[r2SCAN on r2SCAN+rVV10 geometries] low-density non-crystalline SiO2, one Kr atom, at the migration bottleneck of one glass model, inside a ring with 8 Si and 8 O members, centred 2.72 Å from the nearest atom before gas insertion, tightest contact 2.95 Å from guest Kr to host O (remark: not checked against measurements; the glass is a bond-switching model): permeation activation energy EP (maximum along the most favorable pathway through the glass, measured from the free gas) = 0.36 eV, activation energy for diffusion, from the most stable site to the top of the easiest path through the glass = 0.48 eV
[r2SCAN on r2SCAN+rVV10 geometries] amorphous carbon-doped silicon oxide (SiCOH) with a methyl/Si molar ratio of two thirds (represented by Si27C18O45H54), one Ar atom, at the bottleneck of one simulation cell, centered 1.8 Å from the nearest atom of the unperturbed glass, shortest guest–host contact Ar···H 2.74 Å (remark: not checked against measurements; the glass is a bond-switching model): permeation activation energy EP (maximum along the most favorable pathway through the glass, measured from the free gas) = 0.25 eV, activation energy for diffusion, from the most stable site to the top of the easiest path through the glass = 0.31 eV